Computed values

| crystal | space group | theory | result |
|---|---|---|---|
| C5H9Cl4FeN2 | #4 | r2SCAN+rVV10 | mean spins with what they induce (Fe) 5 μB |
| VPt2Al4 | R-3m | r²SCAN | interband ε2 (0.5 eV) 21; interband ε2 (0.75 eV) 36; interband ε2 (1 eV) 25; interband ε2 (1.25 eV) 14; interband ε2 (1.5 eV) 10; interband ε2 (2 eV) 9.6 |
| MnTeS | F-43m | r²SCAN | mean spins with what they induce (Mn) 3.08 μB |
| CuP2PdSr | #119 | r²SCAN | volume 17.1 Å³ per atom |
| CdSe8Zn7 | #216 | r2SCAN shifted to the HSE06 gap | refractive index at long wavelengths 2.47; electronic permittivity 6.09; refractive index at 589 nm 2.68; onset of direct absorption at 1 per μm 2.24 eV; calculated onset above band gap 0.02 eV; onset of direct absorption at 10 per μm 3.55 eV |
| Hf4RuCu | P4/mmm | r²SCAN | states at the Fermi level per eV per atom of its element (Hf 5d) 0.66; states at the Fermi level per eV per atom of its element (Ru 4d) 0.40; states at the Fermi level per eV per atom of its element (Cu 3d) 0.097 |
| Cs2Fe2K4O5 | #12 | r2SCAN+U | hole mass (at 16° from c) 10 m_e; hole mass (at 16° from the normal to the bc plane) 19 m_e; hole mass (along b) 31 m_e |
| CaF8Li2Sn | #82 | r2SCAN shifted to the HSE06 gap | onset of direct absorption at 1 per μm 7.44 eV; calculated onset above band gap 0.20 eV; onset of direct absorption at 10 per μm 7.76 eV; direct absorption at 589 nm 0.00 per μm; efficiency of an ideal solar cell 0.5 μm thick by direct absorption 0.0 % |